[r2SCAN with spin–orbit coupling] orthorhombic cadmium metastannate: SOC-induced valence-band spin splitting = 0.00 meV, VB spin-splitting coefficient α = 0.00 eV Å, spin splitting ΔCB = 0.00 meV, spin-splitting coefficient α for conduction electrons = 0.00 eV Å
[r2SCAN+rVV10] Mn1 Na3 Pu2 Se6 (C2/m): mean energy of the filled selenium 4p states measured from the Fermi level = -2.60 eV
[r²SCAN] Au2 Ba1 In1 (Pnma): position of the reflectivity dip = 460 nm, dip reflectivity R_dip = 45 %
[r²SCAN] Ag1 Au1 Ga1 (P-6m2): calculated energy gap including spin-orbit interaction = 0.00 eV
[r²SCAN] Ag1 Au2 Sc1 Zn2 (P-3m1): free-carrier plasma frequency = 5.79 eV, rms electron group velocity at EF = 7.48 ×10⁵ m/s, ρ0 × λ = 11.5 ×10⁻¹⁶ Ω m², smallest intraband plasma frequency = 5.19 eV, highest plasma frequency ωp in any direction = 6.06 eV, ρλ product along the best axis = 10.6 ×10⁻¹⁶ Ω m²
[r²SCAN] Rb3KAu2Sb2 (Pm): r2SCAN band gap without spin-orbit coupling = 1.31 eV
[r²SCAN] Co2 Hf1 Ir2 Ta1 Zn2 (P-4m2): Bader partial charge averaged over Hf sites = 1.68 e, Bader partial charge averaged over Ta sites = 1.46 e, Bader partial charge averaged over Co sites = -0.23 e, Bader partial charge averaged over Ir sites = -1.63 e, Bader partial charge averaged over Zn sites = 0.29 e
[r²SCAN] Ta3AsSe3 (P63/m): elastic stiffness constant C11 = 135 GPa, elastic stiffness constant C12 = 47.9 GPa, elastic stiffness constant C13 = 81.6 GPa, elastic stiffness constant C33 = 170 GPa, elastic stiffness constant C44 = 78.3 GPa
[r²SCAN] Be1 Mg1 O4 Zn2 (I-42m): elastic stiffness constant C11 = 211 GPa, elastic stiffness constant C12 = 131 GPa, elastic stiffness constant C13 = 138 GPa, elastic stiffness constant C33 = 191 GPa, elastic stiffness constant C44 = 96.3 GPa, elastic stiffness constant C66 = 83.5 GPa
[r²SCAN] Cu1 Mg1 O2 (I41/amd): net magnetic moment μ = 0.00 μB/atom
[r²SCAN] CaLa2Pd3 (P4/mmm): electric field gradient Vzz at Ca = 1.01 ×10²¹ V/m², η of the EFG at Ca = 0.00, modulus of the calcium nuclear quadrupole coupling e²Qq/h = 0.995 MHz, highest pure quadrupole resonance frequency of calcium = 0.213 MHz, electric field gradient Vzz at La = -2.37 ×10²¹ V/m², η of the EFG at La = 0.00
[r²SCAN] C1 Co1 La2 Ni1 (P4/mmm): largest sphere-integrated spin magnetic moment = 1.04 Bohr magnetons
[r2SCAN+rVV10] C4H10BaN8O6 (P-1): dNN(O–H) = 0.97 Å, dNN(C–H) = 1.08 Å, dNN(C–O) = 1.25 Å, shortest N–N bond length = 1.25 Å, dNN(C–N) = 1.30 Å, dNN(Ba–O) = 2.70 Å
[HSE] C21H30AgF6Sb (R3): calculated minimum vertical gap between the valence and conduction bands = 4.65 eV, calculated energy gap including spin-orbit interaction = 4.63 eV, calculated minimum direct band gap with spin-orbit coupling = 4.65 eV
[r²SCAN] Al1 Ba2 O6 Te1 (R-3m): number of electrons in occupied 5p states per Ba atom = 5.9, barium 5p band centre (filled states only, valence band top at zero) = -12.29 eV, number of electrons in occupied 3p states per Al atom = 0.6, aluminum 3p band centre (filled states only, valence band top at zero) = -4.84 eV, number of electrons in occupied 5s states per Te atom = 1.2, tellurium 5s band centre (filled states only, valence band top at zero) = -9.32 eV
[r²SCAN] Ba2YCu5S6 (C2/m): m*h,b = 0.50 mₑ, mh* (9° from c*) = 1.6 mₑ, effective mass of holes at 9° to the a-axis = 3.4 mₑ
[r²SCAN] In1 Nd3 S6 (Pnnm): electron effective mass along the c axis = 0.34 mₑ, me* along a = 0.60 mₑ, effective electron mass in the b direction = 1.4 mₑ
[HSE] K1 Mo2 O8 V1 (C2/c): calculated band-gap energy = 2.58 eV
[r²SCAN] Sc5Sn2Ge2 (Cmce): D(EF) with spin-orbit interaction = 0.35 per eV per atom
[r²SCAN] Mg2RhPd (Fm-3m): ε′(633 nm) = -7.9, Im(ε) at 633 nm = 17
[r²SCAN] As1 Cu2 Se2 Te1 (Cmc21): mean atomic volume = 24.1 Å³/atom
[r2SCAN+U] Be1 F5 V1 (C2/c): convex hull distance ΔE_hull = 10 meV/atom, crystal density = 3.06 g/cc
[r²SCAN] Ca3 Pd2 Sr4 (C2/m): elastic shear modulus = 9.8 GPa, elastic modulus = 25.3 GPa, lateral contraction ratio ν = 0.29, crystal density = 3.29 g/cc, hydrostatic bulk modulus = 20.1 GPa, universal anisotropy factor AU = 0.57
[r2SCAN+rVV10] Hf1 Na1 Rb1 Te3 (C2/c): dNN(Hf–Te) = 2.69 Å, dNN(Na–Te) = 3.00 Å, dNN(Rb–Te) = 3.78 Å